Computed values

Crystal; Space group; System; Method; Remark; Average distance from the Tc site to its 6 nearest neighbors [Å]
Tc₃Si₂Te₆; P-31c, #163; using the Mn₃Si₂Te₆ cell parameters; r²SCAN; doubtful: a missing or small moment may come from starting with too little spin, or none; 2.852